GeSiN<sub>2</sub>O (Cm) by DFT-PBEsol → electron effective mass 0.45 m₀
CoCdSb<sub>2</sub>S<sub>2</sub> (Pm), (001) plane strained biaxially by -2% by DFT (LDA) → atomic volume 19 Å³/atom
BaSc<sub>4</sub>Si<sub>3</sub> (P4/mmm) by DFT (LDA) → near-Fermi-level density of states (DOS, window half-width ≈ 0.2 eV) 0.768 states/eV per atom
SnHfO<sub>4</sub> (Cmmm) by HSE06@PBE → calculated energy gap 3.9 eV
Ag<sub>2</sub>In<sub>2</sub>IClBr<sub>2</sub> (P4mm) by DFT-PBE → density 4.268 g cm⁻³, mean NN distance 2.892 Å, lattice parameter along the a axis 5.532 Å, unit cell dimension c 9.758 Å, average Ag-site bond length (2 nearest neighbors) 2.766 Å
Mn<sub>2</sub>FeTe<sub>3</sub> (R-3c), external pressure of 2 GPa by DFT-PBE → net spin moment 1.2 μ_B/atom
GeSiC (Imm2), (001) plane strained biaxially by +1% by DFT-PBEsol → lattice parameter along the a axis 3.402 Å, b lattice parameter 3.454 Å, unit cell dimension c 14.60 Å, density 4.363 g cm⁻³, mean NN distance 2.050 Å, shortest C–X distance (X in the first shell) 1.976 Å
Fe<sub>2</sub>CoCu (P2/m) by EAM (force field) → atomic volume 12 Å³/atom
Hg<sub>4</sub>Te<sub>3</sub>Se (P-43m) by DFT (LDA) → lowest zone-center optical phonon frequency (negative if imaginary) 18.12 1/cm
Ag14Mn2O9 (P3) by DFT-r2SCAN → largest on-site spin moment 4.370 μ_B
VFeB (Pmma) by DFT-PBE → largest on-site spin moment 0.910 μ_B
In<sub>2</sub>Al<sub>2</sub>AsSb<sub>3</sub> (Pmm2), (100) plane strained biaxially by -0.8% by DFT-PBE → directionally averaged hole effective mass (harmonic mean) 0.097 m₀
CdMnSe2 (R3m) by PW91 → largest on-site spin moment 4.290 μ_B
La<sub>2</sub>Mn<sub>3</sub>Ir<sub>3</sub>Ge<sub>4</sub> (P2/m), (001) plane strained biaxially by -1.5% by DFT-PBEsol → near-Fermi-level density of states (DOS, window half-width ≈ 0.4 eV) 0.630 states/eV per atom, DOS spin polarization near E<sub>F</sub> -46.94 %, largest on-site spin moment 2.403 μ_B, average in-plane normal stress (+ tensile, − compressive) -4.453 GPa
TaNbN<sub>2</sub> (P-3m1), (0001) plane strained biaxially by -2.4% by PET-OMAD-S (machine-learned potential) → atomic volume 10 Å³/atom
Co<sub>2</sub>GaAl (P4/mmm), (110) plane strained biaxially by +2% by DFT-PBE → near-Fermi-level density of states (DOS, window half-width ≈ 0.2 eV) 0.557 states/eV per atom, mean Fermi velocity ⟨v<sub>F</sub>⟩ 2.491 10⁵ m/s, ΔE vs. the undeformed cell 9.670 meV atom⁻¹, average in-plane normal stress (+ tensile, − compressive) 6.333 GPa